Co$_{3}$Pt$_{5}$ (space group Cmmm), antiferromagnetic order between adjacent (100) planes
functional: PBEsol
magnetization M: 0.00 μ_B/atom

N$_{3}$Cl (space group Cmc2$_{1}$), P = 1 GPa
functional: TASK
remark: doubtful
directional harmonic mean hole mass ⟨1/m$_{h}$*⟩⁻¹: 7.027 m_0